Calculated properties

Calculations on the V_O-P_Si complex in α-quartz silica (No. 154) (charge 0, spin 1/2, about C1 symmetry, nucleus: O with 1 Si at 1.62 Å and 1 P at 1.64 Å, 4.11 Å from the atom with the most spin) with PBEsol on HSE06 geometries yield an isotropic hyperfine interaction with the oxygen-17 nucleus of -86.3 MHz, a uniaxial hyperfine constant b of the oxygen-17 nucleus (A∥ = a + 2b) of -15.0 MHz, a C_Q(¹⁷O) of -6.24 MHz and a spin density integrated over the atom's Voronoi cell of 0.096 electrons.

Calculations on an Au_Hf center in monoclinic hafnium oxide (charge +2, spin 1/2, about C1 symmetry, nucleus: O with 4 Hf at 2.15 to 2.24 Å, 2.52 Å from the atom with the most spin) with HSE06 yield an isotropic hyperfine interaction with the oxygen-17 nucleus of -6.08 MHz, a uniaxial hyperfine constant b of the oxygen-17 nucleus (A∥ = a + 2b) of -4.97 MHz, a C_Q(¹⁷O) of -0.59 MHz, an EFG asymmetry parameter η of 0.85, a spin density integrated over the atom's Voronoi cell of 0.025 electrons and a spin-up minus spin-down s occupation in the atom's PAW sphere of 0.001 electrons.

With r2SCAN on HSE06 geometries, we obtain for a F_O center in theta-alumina (charge 0, spin 1/2, on the O site with 3 Al at a mean 1.79 Å, about Cs symmetry, nucleus: O with 3 Al at 1.75 to 1.87 Å, 1.75 Å from the atom with the most spin, mean of 2 alike) (remark: this charge is never the stable one; in a test radical the isotropic part was over 25% off the all-electron value) an isotropic hyperfine interaction with the oxygen-17 nucleus of -71.3 MHz and a uniaxial hyperfine constant b of the oxygen-17 nucleus (A∥ = a + 2b) of -6.47 MHz.